DFT results

triclinic Cu3Nb2O8 (P-1) by PBEsol+DMFT (remark: not the ground state) => largest paramagnetic-state d-shell local moment at long times 0.926 μ_B, maximum equal-time d-shell moment 0.978 μ_B